## trigonal ZrTi4Se10 (space group P-3m1, #164), neutral native selenium interstitial, 45-atom supercell, elemental reference states
DFT (r2SCAN) results
remark: doubtful: it includes the strain energy of another functional's geometry
energy of formation: 2.00 eV

## Ruddlesden–Popper NaPrTiO4, (100) surface plane, thickness t = 3.7 Å
hybrid DFT (HSE06) results
ionization energy: 4.68 eV

## orthorhombic ZrAuCu2Ni2 (space group Imm2, #44)
EAM (force field) results
Voigt–Reuss–Hill shear modulus: 54.11 GPa
E_VRH: 145.4 GPa
max. Γ phonon freq. (computed cell): 371.8 cm^-1
mixing enthalpy with respect to F-43m ZrAuCu4 and F-43m ZrAuNi4: 8.839 meV atom⁻¹
Voigt-Reuss-Hill Poisson ratio ν_VRH: 0.344
longitudinal acoustic velocity (polycrystalline average): 4.575 km s⁻¹

## orthorhombic Y2PdCuAl4 (space group Amm2, #38), (010) surface plane, thickness t = 6.4 Å
hybrid DFT (HSE06) results
remark: doubtful: it includes the strain energy of another functional's geometry
surface energy per unit area: 1.60 J/m^2

## BaScSi (space group P4/nmm), (100) surface, 7.2 Å film
WC results
theoretical bandgap energy: 0.00 eV

## monoclinic MgAg8Sn2 (space group C2/m, #12), (110) surface plane, thickness t = 11.8 Å
r2SCAN+rVV10 results
electron work function: 4.30 eV

## tetragonal Pd4Zn2GaSn (space group P4/mmm, #123), aluminum substitutional on zinc (14-fold site), on 1 of 8 sublattice sites
DFT (PBEsol) results
energy of substitution: -0.46 eV

## monoclinic Ba4GeBr4 (space group C2/m, #12), (010) surface plane, thickness t = 9.5 Å
rev-vdW-DF2 results
E_vac − E_CBM: 2.41 eV